Calculated properties

When ordered Zn0.5Hg0.5S0.5Te0.5(11-20) (P3m1) (4.3 Å film) is calculated with r2SCAN, the mean distance to the nearest neighbour is 2.383 Å, the distance between the film's outermost nuclei is 2.741 Å and the shortest distance between two atoms is 2.249 Å. We ran PBEsol on B20 RuGe(001) (P213) (4.8 Å film) and found that its mean distance to the nearest neighbour is 2.391 Å, its distance between the film's outermost nuclei is 3.078 Å and its shortest distance between two atoms is 2.389 Å. We ran PBEsol on the (100) surface of rutile-type PdF2 (P42/mnm) (7.2 Å film) and found that its mean distance to the nearest neighbour is 2.097 Å, its distance between the film's outermost nuclei is 6.699 Å and its shortest distance between two atoms is 2.077 Å. When the (11-20) surface of TaNbC2 (P-6m2) (3.7 Å film) is calculated with PBE, the mean distance to the nearest neighbour is 2.063 Å, the distance between the film's outermost nuclei is 2.904 Å and the shortest distance between two atoms is 2.008 Å. We ran PBE on the (010) surface of LaLuO3 (P21/m) (7.5 Å film) and found that its mean distance to the nearest neighbour is 2.180 Å, its distance between the film's outermost nuclei is 6.188 Å and its shortest distance between two atoms is 2.046 Å. When a (001) surface slab of scandium antimonide (ScSb) (about 12 Å thick, with Y for the outermost Sc) is calculated with PBE, the mean distance to the nearest neighbour is 2.956 Å, the height between the outermost atoms is 9.428 Å and the distance from a replaced site to the nearest atom of the rest of the film is 2.961 Å. We ran PBE+D3(BJ) on a sheet of AgCuF4 (P21/c) (1 layer) and found that its mean distance to the nearest neighbour is 1.913 Å, its height between the outermost atoms is 1.965 Å, its lattice constant a is 3.732 Å and its lattice constant b is 5.812 Å. When TaSiC2(11-20) (R3m) (8.0 Å film) is calculated with PBE, the mean distance to the nearest neighbour is 1.912 Å, the distance between the film's outermost nuclei is 6.566 Å and the shortest distance between two atoms is 1.813 Å. When gamma-YDS(010) (P21/c) (10.8 Å film) is calculated with PBEsol, the mean distance to the nearest neighbour is 1.740 Å, the distance between the film's outermost nuclei is 9.822 Å and the shortest distance between two atoms is 1.625 Å. When ordered Ga0.5Al0.5N(11-20) (R-3m) (8.9 Å film) is calculated with PBE, the mean distance to the nearest neighbour is 1.971 Å, the distance between the film's outermost nuclei is 7.292 Å and the shortest distance between two atoms is 1.918 Å. When the (110) surface of tetragonal SiS2 (I-42d) (9.7 Å film) is calculated with PBEsol, the mean distance to the nearest neighbour is 2.085 Å, the distance between the film's outermost nuclei is 9.335 Å and the shortest distance between two atoms is 1.947 Å. When a (100) surface slab of nickel monosilicide (NiSi) (about 8 Å thick, with Ge for the outermost Si) is calculated with PBE, the mean distance to the nearest neighbour is 2.324 Å, the height between the outermost atoms is 7.221 Å and the distance from a replaced site to the nearest atom of the rest of the film is 2.428 Å. We ran r2SCAN on PbPd2Lu2(100) (P4/mbm) (3.8 Å film) and found that its mean distance to the nearest neighbour is 2.830 Å, its distance between the film's outermost nuclei is 2.200 Å and its shortest distance between two atoms is 2.763 Å. We ran PBEsol on the (11-20) surface of Ga2Al2As3Sb (R3m) (4.1 Å film) and found that its mean distance to the nearest neighbour is 2.430 Å, its distance between the film's outermost nuclei is 2.985 Å and its shortest distance between two atoms is 2.401 Å. We ran r2SCAN on the (11-20) surface of CdZnSe2 (R3m) (6.2 Å film) and found that its mean distance to the nearest neighbour is 2.460 Å, its distance between the film's outermost nuclei is 4.657 Å and its shortest distance between two atoms is 2.385 Å. When NiPtGeSi(110) (P4mm) (9.5 Å film) is calculated with PBE, the mean distance to the nearest neighbour is 2.423 Å, the distance between the film's outermost nuclei is 7.371 Å and the shortest distance between two atoms is 2.357 Å. We ran PBEsol on MoZrN2(11-20) (P-6m2) (7.5 Å film) and found that its mean distance to the nearest neighbour is 2.094 Å, its distance between the film's outermost nuclei is 6.091 Å and its shortest distance between two atoms is 2.011 Å. When ordered NbAs0.5P0.5(010) (Imm2) (5.1 Å film) is calculated with PBEsol, the mean distance to the nearest neighbour is 2.496 Å, the distance between the film's outermost nuclei is 3.396 Å and the shortest distance between two atoms is 2.445 Å. We ran PBE on NbHfN2(11-20) (P-6m2) (6.1 Å film) and found that its mean distance to the nearest neighbour is 2.101 Å, its distance between the film's outermost nuclei is 4.517 Å and its shortest distance between two atoms is 2.012 Å. We ran PBEsol on ε-iron monosilicide(001) (4.4 Å film) (remark: doubtful) and found that its mean distance to the nearest neighbour is 2.295 Å, its distance between the film's outermost nuclei is 2.921 Å and its shortest distance between two atoms is 2.279 Å. We ran PBE on the (110) surface of HfPtSi (F-43m) (10.8 Å film) and found that its mean distance to the nearest neighbour is 2.563 Å, its distance between the film's outermost nuclei is 8.741 Å and its shortest distance between two atoms is 2.459 Å. We ran PBE on ordered CdS0.75Se0.25(010) (Cm) (8.5 Å film) and found that its mean distance to the nearest neighbour is 2.517 Å, its distance between the film's outermost nuclei is 7.035 Å and its shortest distance between two atoms is 2.464 Å. When the (11-20) surface of Pb2SeTe (R-3m) (8.9 Å film) is calculated with PBEsol, the mean distance to the nearest neighbour is 2.904 Å, the distance between the film's outermost nuclei is 6.926 Å and the shortest distance between two atoms is 2.855 Å. When the (110) surface of ZrTiSi4 (C2/m) (7.0 Å film) is calculated with PBEsol, the mean distance to the nearest neighbour is 2.471 Å, the distance between the film's outermost nuclei is 6.075 Å and the shortest distance between two atoms is 2.353 Å.